Computed values

Crystal, Symmetry, Method, Remark, E_form [eV/atom]
Mo3Pb, No. 223, hybrid DFT (HSE06), doubtful: it includes the strain energy of another functional's geometry, 0.43
ScPdCu4, No. 216, DFT (PBEsol), -, -0.35
In2HfN3, No. 164, PET-OMat-S (machine-learned potential), -, -0.33
HfPt2SSe5, No. 156, HSE06+D3(BJ), doubtful: it includes the strain energy of another functional's geometry, -0.81
Sr2AlNbO6, No. 123, MACE-MPA-0 (machine-learned potential), -, -3.05
Ti2CuAl3, No. 156, MS-PBEl, -, -0.13
Mg4PtCu, No. 97, DFT-LDA, -, -0.41
Sc6Al2CN, No. 225, DFT (r2SCAN), -, -0.99